ZnPd₄La (space group No. 65), (100) biaxial strain, ε = -1.5%; TM; V/N: 17.5 Å³/atom
HfSeTe (space group No. 156); r2SCAN+D3(BJ); V/N: 28.0 Å³/atom
CsK2Ac3Te6 (space group C2/m); PBEsol; V/N: 41.8 Å³/atom
Ag₃Sc₂ (space group No. 139), at 7.5 GPa; HSE06; lowest zone-centre optic mode frequency (negative when imaginary): 104.2 1/cm
B2 CoGa (space group Pm-3m), +3% biaxial strain in the (111) plane, other dimensions held; GW (G0W0 from PBEsol); D(E) averaged from about 0.2 eV below to about 0.2 eV above EF: 0.780 states/eV per atom; Fermi-surface average of vF: 2.120 10⁵ m/s
Cu₄MnMgSi₂S₈ (space group No. 6); HSE06; calculated bandgap energy: 2.81 eV
Al₃ZnTi₂ (space group No. 65); LDA; D(E) averaged from about 0.2 eV below to about 0.2 eV above EF: 0.510 states/eV per atom
ZnTl2Cl2 (space group I4/mmm); PBEsol (remark: doubtful: the cell is unstable against strain in DFT); second-order elastic constant C11: 8.82 GPa; second-order elastic constant C12: 14.99 GPa; second-order elastic constant C13: 9.34 GPa; second-order elastic constant C33: 17.64 GPa; second-order elastic constant C44: -5.11 GPa